Q: What does r2SCAN meta-GGA give for Ga₄NP₂As (Cm) (-1.2% biaxial strain parallel to (001))?
A: The elastic strain energy is 3.051 meV per atom and the mean in-plane stress (negative in compression) is -2.263 GPa.

Q: What does r2SCAN meta-GGA give for SiC (Imm2) (-1.5% biaxial strain in the (001) plane)?
A: The elastic strain energy is 8.614 meV per atom and the mean in-plane stress (negative in compression) is -8.244 GPa.

Q: What does DFT (PBEsol) give for GeSe₂O₆ (P2₁/c) (+1% biaxial strain parallel to (100))?
A: The elastic strain energy is 0.586 meV per atom and the mean in-plane stress (negative in compression) is 0.669 GPa.

Task: estimate the SevenNet-0 (machine-learned potential) result for GaAl₅SbAs₅ (P3m1) (-1.5% biaxial strain parallel to (0001)).
Answer: elastic strain energy 4.260 meV per atom and mean in-plane stress (negative in compression) -1.887 GPa

Q: What does PET-OMAD-S (machine-learned potential) give for AgSO₄ (P1̄) ((010)-plane biaxial strain: +3%, cell clamped out of plane)?
A: The elastic strain energy is 4.177 meV per atom and the mean in-plane stress (negative in compression) is 1.511 GPa.

Q: What does PET-OMAD-S (machine-learned potential) give for Mg₂Y₃Sc (P4/mmm) (under uniaxial strain of +1.5% in the [100] direction)?
A: The elastic strain energy is 0.273 meV per atom and the uniaxial normal stress (compression negative) is 0.249 GPa.

Task: estimate the r2SCAN+D3(BJ) result for CuAlCOCl₄ (P1̄) (under uniaxial strain of -0.5% in the [100] direction).
Answer: elastic strain energy 0.000 meV per atom and uniaxial normal stress (compression negative) -0.088 GPa

Task: estimate the Stillinger-Weber (force field) result for Hg₄Zn₃Se₂Te₅ (R3m) (+0.8% biaxial strain parallel to (112̄0)).
Answer: elastic strain energy 0.888 meV per atom and mean in-plane stress (negative in compression) 0.590 GPa

Task: estimate the DFT (PBEsol) result for InGa3PSb3 (P3m1) (+1% uniaxial strain along [0001]).
Answer: elastic strain energy 0.869 meV per atom and uniaxial normal stress (compression negative) 1.046 GPa

Task: estimate the DFT (PBEsol) result for CaZr₂TeO₈ (Cmmm) (-3% biaxial strain parallel to (001)).
Answer: elastic strain energy 22.71 meV per atom and mean in-plane stress (negative in compression) -9.760 GPa

Task: estimate the MACE-MPA-0 (machine-learned potential) result for C (Fd3̄m) (under uniaxial strain of -2.4% in the [111] direction).
Answer: elastic strain energy 11.35 meV per atom and uniaxial normal stress (compression negative) -27.43 GPa

Q: What does PBEsol+SOC give for B3 AlSb (+1% biaxial strain parallel to (111))?
A: The elastic strain energy is 2.011 meV per atom and the mean in-plane stress (negative in compression) is 1.113 GPa.

Q: What does MACE-MPA-0 (machine-learned potential) give for Rb₃KI₄ (Cmmm) (-1% biaxial strain parallel to (001))?
A: The elastic strain energy is 0.519 meV per atom and the mean in-plane stress (negative in compression) is -0.167 GPa.

Q: What does MEAM (force field) give for face-centered cubic Pt ((111)-plane biaxial strain: +2.25%, cell clamped out of plane)?
A: The elastic strain energy is 26.99 meV per atom and the mean in-plane stress (negative in compression) is 11.89 GPa.

Q: What does r2SCAN meta-GGA give for BaMgPH (P6₃mc) (-1% biaxial strain parallel to (0001))?
A: The elastic strain energy is 1.523 meV per atom and the mean in-plane stress (negative in compression) is -1.066 GPa.

Q: What does r2SCAN+SOC give for ZnHgTe₂ (P3m1) (-1.5% biaxial strain parallel to (112̄0))?
A: The elastic strain energy is 3.406 meV per atom and the mean in-plane stress (negative in compression) is -1.132 GPa.